{"compound": "MgIn2N2", "space_group": "R-3m", "system": "temperature: 300, mass of: Mg, mass: 6.0", "method": "Boltzmann equation in r2SCAN, with Mg's mass set to 6", "directionally averaged κL at room temperature from the r2SCAN phonon BTE with one element's mass altered [W/(m·K)]": 13.80, "largest eigenvalue of κ_lat (r2SCAN, phonon BTE, T = 300 K, one element's mass altered) [W/(m·K)]": 15.24, "lattice thermal conductivity along the least conductive direction at room temperature (BTE, r2SCAN, one element's atomic mass modified) [W/(m·K)]": 10.93, "κ_lat anisotropy ratio (max/min) at room temperature from the r2SCAN phonon BTE with mass substitution on a single element": 1.40, "direction-averaged κL at room temperature without isotope scattering (r2SCAN phonon BTE, modified atomic mass for one element) [W/(m·K)]": 13.89, "mean fractional linewidth ⟨Γ/ω⟩ at room temperature from the phonon BTE (r2SCAN, one element assigned a different mass) [%]": 2.26}
{"compound": "magnesium telluride", "space_group": "F4̄3m", "system": "temperature: 300, mass of: Mg, mass: 40.0", "method": "Boltzmann equation in r2SCAN, with Mg's mass set to 40", "directionally averaged κL at room temperature from the r2SCAN phonon BTE with one element's mass altered [W/(m·K)]": 14.38, "largest eigenvalue of κ_lat (r2SCAN, phonon BTE, T = 300 K, one element's mass altered) [W/(m·K)]": 14.38, "lattice thermal conductivity along the least conductive direction at room temperature (BTE, r2SCAN, one element's atomic mass modified) [W/(m·K)]": 14.38, "κ_lat anisotropy ratio (max/min) at room temperature from the r2SCAN phonon BTE with mass substitution on a single element": 1.00, "direction-averaged κL at room temperature without isotope scattering (r2SCAN phonon BTE, modified atomic mass for one element) [W/(m·K)]": 15.23, "mean fractional linewidth ⟨Γ/ω⟩ at room temperature from the phonon BTE (r2SCAN, one element assigned a different mass) [%]": 0.74}
{"compound": "CuGa2AsSe2", "space_group": "I-4m2", "system": "temperature: 300, mass of: Cu, mass: 107.9", "method": "Boltzmann equation in r2SCAN+rVV10, with Cu's mass set to 107.9", "directionally averaged κL at room temperature from the r2SCAN phonon BTE with one element's mass altered [W/(m·K)]": 7.39, "largest eigenvalue of κ_lat (r2SCAN, phonon BTE, T = 300 K, one element's mass altered) [W/(m·K)]": 8.67, "lattice thermal conductivity along the least conductive direction at room temperature (BTE, r2SCAN, one element's atomic mass modified) [W/(m·K)]": 4.84, "κ_lat anisotropy ratio (max/min) at room temperature from the r2SCAN phonon BTE with mass substitution on a single element": 1.79, "direction-averaged κL at room temperature without isotope scattering (r2SCAN phonon BTE, modified atomic mass for one element) [W/(m·K)]": 7.49, "mean fractional linewidth ⟨Γ/ω⟩ at room temperature from the phonon BTE (r2SCAN, one element assigned a different mass) [%]": 1.80}
{"compound": "FeSi-type OsSi", "space_group": "P213", "system": "temperature: 300, grain: 50, mass of: Os, mass: 101.1", "method": "Boltzmann equation in r2SCAN, with Os's mass set to 101.1", "directionally averaged κL at room temperature from the r2SCAN phonon BTE with one element's mass altered [W/(m·K)]": 19.77, "largest eigenvalue of κ_lat (r2SCAN, phonon BTE, T = 300 K, one element's mass altered) [W/(m·K)]": 19.77, "lattice thermal conductivity along the least conductive direction at room temperature (BTE, r2SCAN, one element's atomic mass modified) [W/(m·K)]": 19.77, "κ_lat anisotropy ratio (max/min) at room temperature from the r2SCAN phonon BTE with mass substitution on a single element": 1.00, "direction-averaged κL at room temperature without isotope scattering (r2SCAN phonon BTE, modified atomic mass for one element) [W/(m·K)]": 20.02, "mean fractional linewidth ⟨Γ/ω⟩ at room temperature from the phonon BTE (r2SCAN, one element assigned a different mass) [%]": 0.51}
{"compound": "zinc blende cadmium(II) telluride", "system": "temperature: 300, mass of: Te, mass: 209.0", "method": "Boltzmann equation in r2SCAN, with Te's mass set to 209", "directionally averaged κL at room temperature from the r2SCAN phonon BTE with one element's mass altered [W/(m·K)]": 6.57, "largest eigenvalue of κ_lat (r2SCAN, phonon BTE, T = 300 K, one element's mass altered) [W/(m·K)]": 6.57, "lattice thermal conductivity along the least conductive direction at room temperature (BTE, r2SCAN, one element's atomic mass modified) [W/(m·K)]": 6.57, "κ_lat anisotropy ratio (max/min) at room temperature from the r2SCAN phonon BTE with mass substitution on a single element": 1.00, "direction-averaged κL at room temperature without isotope scattering (r2SCAN phonon BTE, modified atomic mass for one element) [W/(m·K)]": 6.70, "mean fractional linewidth ⟨Γ/ω⟩ at room temperature from the phonon BTE (r2SCAN, one element assigned a different mass) [%]": 1.90}
{"compound": "Cu₂HgGeSeS₃", "space_group": "Cm", "system": "temperature: 300, mass of: Hg, mass: 112.4", "method": "Boltzmann equation in r2SCAN, with Hg's mass set to 112.4", "directionally averaged κL at room temperature from the r2SCAN phonon BTE with one element's mass altered [W/(m·K)]": 2.04, "largest eigenvalue of κ_lat (r2SCAN, phonon BTE, T = 300 K, one element's mass altered) [W/(m·K)]": 2.46, "lattice thermal conductivity along the least conductive direction at room temperature (BTE, r2SCAN, one element's atomic mass modified) [W/(m·K)]": 1.39, "κ_lat anisotropy ratio (max/min) at room temperature from the r2SCAN phonon BTE with mass substitution on a single element": 1.77, "direction-averaged κL at room temperature without isotope scattering (r2SCAN phonon BTE, modified atomic mass for one element) [W/(m·K)]": 2.06, "mean fractional linewidth ⟨Γ/ω⟩ at room temperature from the phonon BTE (r2SCAN, one element assigned a different mass) [%]": 3.63}
{"compound": "La₂TeS₂", "space_group": "P3̄m1", "system": "temperature: 300, mass of: Te, mass: 32.0", "method": "Boltzmann equation in r2SCAN, with Te's mass set to 32", "directionally averaged κL at room temperature from the r2SCAN phonon BTE with one element's mass altered [W/(m·K)]": 4.42, "largest eigenvalue of κ_lat (r2SCAN, phonon BTE, T = 300 K, one element's mass altered) [W/(m·K)]": 4.74, "lattice thermal conductivity along the least conductive direction at room temperature (BTE, r2SCAN, one element's atomic mass modified) [W/(m·K)]": 3.79, "κ_lat anisotropy ratio (max/min) at room temperature from the r2SCAN phonon BTE with mass substitution on a single element": 1.25, "direction-averaged κL at room temperature without isotope scattering (r2SCAN phonon BTE, modified atomic mass for one element) [W/(m·K)]": 4.44, "mean fractional linewidth ⟨Γ/ω⟩ at room temperature from the phonon BTE (r2SCAN, one element assigned a different mass) [%]": 1.68}
{"compound": "Ag₂CdGeTe₄", "space_group": "Pc", "system": "temperature: 300, mass of: Te, mass: 32.1", "method": "Boltzmann equation in r2SCAN, with Te's mass set to 32.1", "directionally averaged κL at room temperature from the r2SCAN phonon BTE with one element's mass altered [W/(m·K)]": 0.93, "largest eigenvalue of κ_lat (r2SCAN, phonon BTE, T = 300 K, one element's mass altered) [W/(m·K)]": 0.98, "lattice thermal conductivity along the least conductive direction at room temperature (BTE, r2SCAN, one element's atomic mass modified) [W/(m·K)]": 0.86, "κ_lat anisotropy ratio (max/min) at room temperature from the r2SCAN phonon BTE with mass substitution on a single element": 1.14, "direction-averaged κL at room temperature without isotope scattering (r2SCAN phonon BTE, modified atomic mass for one element) [W/(m·K)]": 0.93, "mean fractional linewidth ⟨Γ/ω⟩ at room temperature from the phonon BTE (r2SCAN, one element assigned a different mass) [%]": 2.98}
{"compound": "CaPbTe₂", "space_group": "R3̄m", "system": "temperature: 300, mass of: Ca, mass: 207.2", "method": "Boltzmann equation in r2SCAN, with Ca's mass set to 207.2", "directionally averaged κL at room temperature from the r2SCAN phonon BTE with one element's mass altered [W/(m·K)]": 1.77, "largest eigenvalue of κ_lat (r2SCAN, phonon BTE, T = 300 K, one element's mass altered) [W/(m·K)]": 1.85, "lattice thermal conductivity along the least conductive direction at room temperature (BTE, r2SCAN, one element's atomic mass modified) [W/(m·K)]": 1.73, "κ_lat anisotropy ratio (max/min) at room temperature from the r2SCAN phonon BTE with mass substitution on a single element": 1.07, "direction-averaged κL at room temperature without isotope scattering (r2SCAN phonon BTE, modified atomic mass for one element) [W/(m·K)]": 1.78, "mean fractional linewidth ⟨Γ/ω⟩ at room temperature from the phonon BTE (r2SCAN, one element assigned a different mass) [%]": 3.32}
{"compound": "InAlO₃", "space_group": "P6₃/mmc", "system": "temperature: 300, mass of: Al, mass: 69.7", "method": "Boltzmann equation in r2SCAN, with Al's mass set to 69.7", "directionally averaged κL at room temperature from the r2SCAN phonon BTE with one element's mass altered [W/(m·K)]": 31.02, "largest eigenvalue of κ_lat (r2SCAN, phonon BTE, T = 300 K, one element's mass altered) [W/(m·K)]": 32.13, "lattice thermal conductivity along the least conductive direction at room temperature (BTE, r2SCAN, one element's atomic mass modified) [W/(m·K)]": 28.81, "κ_lat anisotropy ratio (max/min) at room temperature from the r2SCAN phonon BTE with mass substitution on a single element": 1.12, "direction-averaged κL at room temperature without isotope scattering (r2SCAN phonon BTE, modified atomic mass for one element) [W/(m·K)]": 31.06, "mean fractional linewidth ⟨Γ/ω⟩ at room temperature from the phonon BTE (r2SCAN, one element assigned a different mass) [%]": 1.32}
{"compound": "Mg₃WN₄", "space_group": "Pmn2₁", "system": "temperature: 300, mass of: W, mass: 28.0", "method": "Boltzmann equation in r2SCAN, with W's mass set to 28", "directionally averaged κL at room temperature from the r2SCAN phonon BTE with one element's mass altered [W/(m·K)]": 44.25, "largest eigenvalue of κ_lat (r2SCAN, phonon BTE, T = 300 K, one element's mass altered) [W/(m·K)]": 47.64, "lattice thermal conductivity along the least conductive direction at room temperature (BTE, r2SCAN, one element's atomic mass modified) [W/(m·K)]": 40.13, "κ_lat anisotropy ratio (max/min) at room temperature from the r2SCAN phonon BTE with mass substitution on a single element": 1.19, "direction-averaged κL at room temperature without isotope scattering (r2SCAN phonon BTE, modified atomic mass for one element) [W/(m·K)]": 46.85, "mean fractional linewidth ⟨Γ/ω⟩ at room temperature from the phonon BTE (r2SCAN, one element assigned a different mass) [%]": 0.62}